DFT results

| formula | system | theory | remark | initial-state O 1s binding-energy shift (relative to its element's mean in the defect-free film) [eV] | initial-state O 1s binding-energy shift (relative to the same atom without the defect) [eV] |
|---|---|---|---|---|---|
| amorphous-phase InGaZnO₄ | O atom (bonded to 2 In and 1 Ga; to 2 In, 1 Ga and 1 Zn without the defect; 2.52 Å from the defect) at an O vacancy holding one H (charge -1; as H on metal; the missing O was bonded to 2 Ga and 1 Zn; nearest metals In at 2.0 Å, In at 2.1 Å, In at 2.4 Å, Ga at 2.8 Å and Ga at 3.5 Å) | r2SCAN meta-GGA | not checked against measurements; a learned potential made the glass; it may ionize in a larger cell; metals trap two of the electrons, and in HSE06 such forms are almost never as stable as charge +1; without the cell's charged background, about 0.2 eV higher per unit of positive charge; with the core hole its sign may differ | -0.35 | -0.88 |